Within optB88-vdW//rev-vdW-DF2, the reaction Mo((CH3)3CN)2(N(CH3)2)2* → Mo((CH3)3CN)2(CH3NCH2)(N(CH3)2)* + H* on Si-terminated tetragonal MoSi2(112) precovered with 19.4 Mo per nm² (slab cell with a surface area of 1.65 nm²) (remark: the same calculation in rev-vdW-DF2 missed its lab check on clean surfaces' barriers; only an estimate, as no saddle converged) is found to have an energy of the activated complex relative to the reactant in the gas phase of -5.69 eV.

Within r2SCAN+rVV10//rev-vdW-DF2, the splitting of surface-bound AlH(CH3)2 into surface-bound Al(CH3)2 and H on the Al/Ir-terminated (110) face of IrAl already carrying 15.6 adsorbed iridium atoms per square nanometer (slab cell with a surface area of 1.02 nm²) (remark: the same calculation in rev-vdW-DF2 missed its lab check on clean surfaces' barriers) is found to have an energy of the activated complex relative to the reactant in the gas phase of -3.26 eV.

the elementary step BH3* → BH2* + H* on (CH3)3CN-covered Mo(321) with 3.0 preadsorbed (CH3)3CN per nm² (slab cell with a surface area of 1.67 nm²) was studied in optB88-vdW//rev-vdW-DF2 (remark: the same calculation in rev-vdW-DF2 missed its lab check on clean surfaces' barriers; the layer has a lower arrangement that the search missed; counts from the reactant's rearranged layer; the search may have missed a lower arrangement of the layer; any barrier to entering the layer is left out), where its energy of the activated complex relative to the reactant in the gas phase equals -2.86 eV.

Within optB88-vdW//rev-vdW-DF2, the formation of Nb(CH3)2Cl2* and CH3* from Nb(CH3)3Cl2* on the Si-terminated (10-12) face of NbSi2 precoated with silicon at 13.7 at./nm² (slab cell with a surface area of 1.53 nm²) (remark: the same calculation in rev-vdW-DF2 missed its lab check on clean surfaces' barriers; the layer has a lower arrangement that the search missed; the barrier may be too high, as the path starts above the reactants' lowest state) is found to have an energy of the activated complex relative to the reactant in the gas phase of -0.28 eV and a transition-state energy relative to that on the clean surface, both referenced to the gas phase of 1.13 eV.

the surface reaction Ir(CH2CHCH2)3_ads → Ir(CH2CHCH2)2(CH2CHCH)_ads + H_ads on Ir(111) with 7.4 × 10¹⁴ cm⁻² of preadsorbed O (slab cell with a surface area of 1.61 nm²) was studied in optB88-vdW//rev-vdW-DF2 (remark: the same calculation in rev-vdW-DF2 missed its lab check on clean surfaces' barriers; the barrier may be too low, as DFT didn't follow the whole path; any barrier to entering the layer is left out), where its energy of the activated complex relative to the reactant in the gas phase equals -0.47 eV.

the reaction SiH3N(CH3)2* → N(CH3)2* + SiH3* on Si-terminated MnP-type RhSi(011) (axes b < a < c) precovered with 7.6 Cl per nm² (slab cell with a surface area of 1.58 nm²) was studied in rev-vdW-DF2 (remark: this method missed its lab check on clean surfaces' barriers; any barrier to entering the layer is left out), where its energy of the activated complex relative to the reactant in the gas phase equals -0.51 eV.

Within RPBE//rev-vdW-DF2, the reaction SiH2Br2* → SiH2Br* + Br* on Si/Ti-terminated C54-TiSi2(131) (axes a < b < c) (remark: it probably has a faster way to split) is found to have an energy of the activated complex relative to the reactant in the gas phase of -0.71 eV.

the reaction Ru(chd)(CO)3* → Ru(chd)(CO)2* + CO* on Ru(10-15) precovered with 5.9 CO per nm² (1.69 nm² cell, chd: 1,3-cyclohexadiene) was studied in optB88-vdW//rev-vdW-DF2 (remark: the same calculation in rev-vdW-DF2 missed its lab check on clean surfaces' barriers; any barrier to entering the layer is left out), where its energy of the activated complex relative to the reactant in the gas phase equals -3.63 eV.

Within RPBE//rev-vdW-DF2, the reaction Rh(CH2CHCHCH2)(Cp)* → Rh(Cp)* + CH2CHCHCH2* on Rh(211) precovered with 7.9 NH per nm² (1.78 nm² cell) is found to have an energy of the activated complex relative to the reactant in the gas phase of 2.36 eV.

TaF5* dissociation into TaF4* and F* on Si-terminated TaSi2(10-12) with 7.9 preadsorbed Cl atoms per nm² (slab cell with a surface area of 1.53 nm²) was studied in r2SCAN+rVV10//rev-vdW-DF2 (remark: the same calculation in rev-vdW-DF2 missed its lab check on clean surfaces' barriers; the surface itself rearranges; counts from the reactant's rearranged layer; the top may be too high, as its layer is in a higher form than the reactant's; may include a further rebuilding of the surface), where its energy of the activated complex relative to the reactant in the gas phase equals 1.21 eV.

the reaction RuCp2* → Ru(Cp)* + (Cp)* on Al-terminated RuAl(100) precovered with 22.3 Ru per nm² (slab cell with a surface area of 1.61 nm²) was studied in RPBE//rev-vdW-DF2 (remark: the program warned about an electronic state; the search may have missed a lower arrangement of the layer), where its energy of the activated complex relative to the reactant in the gas phase equals -3.08 eV.

Within optB88-vdW//rev-vdW-DF2, the reaction AlH3(N(CH3)3)* → AlH2(N(CH3)3)* + H* on Al-terminated Al3Ti(110) precovered with 7.1 CH3 per nm² (slab cell with a surface area of 1.4 nm²) (remark: the same calculation in rev-vdW-DF2 missed its lab check on clean surfaces' barriers; the layer has a lower arrangement that the search missed; the layer rearranges into a higher form than its reference, and a lower one may exist; the search may have missed a lower arrangement of the layer; the layer is metastable) is found to have an energy of the activated complex relative to the reactant in the gas phase of -0.53 eV and a transition-state energy relative to that on the clean surface, both referenced to the gas phase of 0.74 eV.

the reaction SiHCl3* → SiCl3* + H* on Co/Si-terminated CoSi(100) precovered with 20.5 Co per nm² (1.17 nm² cell) was studied in RPBE//rev-vdW-DF2 (remark: the path may rise further; only an estimate, as no saddle converged; further bonds break past the saddle), where its energy of the activated complex relative to the reactant in the gas phase equals 1.19 eV.

Within optB88-vdW//rev-vdW-DF2, the dissociation of adsorbed MoOCl4 into adsorbed MoOCl3 and adsorbed Cl on the Si-terminated (110) surface of Mo3Si precovered with 7.4 Cl per nm² (slab cell with a surface area of 1.35 nm²) (remark: the same calculation in rev-vdW-DF2 missed its lab check on clean surfaces' barriers; the layer rearranges into a higher form than its reference, and a lower one may exist; any barrier to entering the layer is left out; only an estimate, as no saddle converged) is found to have an energy of the activated complex relative to the reactant in the gas phase of 0.20 eV.

Within RPBE//rev-vdW-DF2, the reaction AlH(CH3)2* → AlH(CH3)* + CH3* on Al/Ni-terminated NiAl(110) precovered with 2.4 dmap per nm² (1.64 nm² cell, dmap: 1-dimethylamino-2-propoxide) (remark: the layer has a lower arrangement that the search missed; any barrier to entering the layer is left out) is found to have an energy of the activated complex relative to the reactant in the gas phase of -0.26 eV.

Within optB88-vdW//rev-vdW-DF2, the fragmentation of surface-bound Al(CH3)3 into Al(CH3)2 and CH3 adsorbates on Al-terminated Al3Ta(110) after preadsorption of 15.1 × 10¹⁴ F atoms/cm² (slab cell with a surface area of 1.4 nm²) (remark: the same calculation in rev-vdW-DF2 missed its lab check on clean surfaces' barriers; the layer has a lower arrangement that the search missed; the surface itself rearranges; counts from the reactant's rearranged layer; the top may be too high, as its layer is in a higher form than the reactant's; the search may have missed a lower arrangement of the layer; may include a further rebuilding of the surface; the path may rise further; any barrier to entering the layer is left out; only an estimate, as no saddle converged) is found to have an energy of the activated complex relative to the reactant in the gas phase of -0.69 eV.